First-principles data

At the DFT (r2SCAN) level, YScZn2 [P4/mmm, No. 123] shows a G-modulus of 43.9 GPa, a Young modulus of 110 GPa, a transverse contraction ratio of 0.25, a crystallographic density D_x of 5.37 g/cm3, a K of 73.8 GPa and an A_U of 0.72.
According to DFT (r2SCAN), BaPdZn3 [Pm-3m, No. 221] has a formation energy from the elements of -0.4 eV/atom.
According to DFT (r2SCAN), AgSeF6 [P312, No. 149] (remark: metallic, and in good metals electrons carry most of the heat) has a B/G of 4.16, a longitudinal elastic wave velocity (v_l) of 3.12 km s⁻¹, a transverse sound velocity of 1.33 km s⁻¹, a Debye-averaged speed of sound of 1.50 km s⁻¹, a Debye temperature of 183 K and a minimal lattice thermal conductivity (k_min) of 0.53 W m⁻¹ K⁻¹.
According to DFT (r2SCAN), HgCrO4 [P21/c] has a m_h* (4° from a) of 0.97 m_0, a hole mass along the b-axis of 2.1 m_0 and a hole effective mass at 4 degrees from the direction perpendicular to the ab plane of 17 m_0.
At the DFT (r2SCAN) level, Ca2ZrPt3Ge4 [P-4m2, No. 115] shows a G-modulus of 33.0 GPa, a Young modulus of 90.0 GPa, a transverse contraction ratio of 0.36, a crystallographic density D_x of 8.83 g/cm3, a K of 110 GPa and an A_U of 0.08.
According to DFT (r2SCAN), recoil-free γ-ray resonance absorption by iridium-193 in MgCoIr [Imma, No. 74] has an Ir isomer shift relative to Ir metal of 1.25 mm/s.
According to DFT (r2SCAN), Li4CeSm3S8 [R-3m, No. 166] (remark: 4f levels left out) has a theoretical E_g of 0.5 eV.
At the DFT (r2SCAN) level, VAlGe [P3212] shows a total magnetic moment per atom of 0.0 μB per atom.
According to hybrid DFT (HSE06), BaZn2F7 [Cmmm, No. 65] has a theoretical band gap in one spin channel of 7.81 eV.
At the DFT (r2SCAN) level, Zn3MnS4 [P3m1] shows a mean atoms-in-molecules (AIM) charge on Zn of 0.97 e, a mean atoms-in-molecules (AIM) charge on Mn of 1.22 e and a mean atoms-in-molecules (AIM) charge on S of -1.03 e.
According to DFT (r2SCAN), LaRuCu [Imma, No. 74] has a small-sphere absorption in water over the 400–700 nm range of 12 μm²/μm³ and a small-sphere absorption in water over the 700–1350 nm range of 3.5 μm²/μm³.
At the DFT (r2SCAN) level, Zr3Ti2Al4 [C2/m, No. 12] shows a N_4d(E_F) of Zr in states/(eV·Zr atom) of 0.54, a N_3d(E_F) of Ti in states/(eV·Ti atom) of 1.07 and a N_3p(E_F) of Al in states/(eV·Al atom) of 0.15.
At the r2SCAN+U level, RbGaUCl6 [P-31c, No. 163] shows a U 5f PDOS per atom integrated over occupied states of 2.7, a VBM-referenced center of mass of the occupied U 5f partial DOS of -0.94 eV, a Cl 3p PDOS per atom integrated over occupied states of 5.4 and a VBM-referenced center of mass of the occupied Cl 3p partial DOS of -2.62 eV.
According to DFT (r2SCAN), Ba4Al3Ge [Pmm2] has a N_5d(E_F) of Ba in states/(eV·Ba atom) of 0.30, a N_3p(E_F) of Al in states/(eV·Al atom) of 0.31, a N_4s(E_F) of Ge in states/(eV·Ge atom) of 0.004 and a N_4p(E_F) of Ge in states/(eV·Ge atom) of 0.11.
At the DFT (r2SCAN) level, La6MnSn2S14 [P3, No. 143] shows a VBM offset between the two spin channels of 0.54 eV and a spin splitting between the conduction band edges of 0.08 eV.
According to DFT (r2SCAN), Sc2TiCo3 [Cmmm, No. 65] has a magnetization of 0.17 T and a Fermi-level spin polarization of 55 %.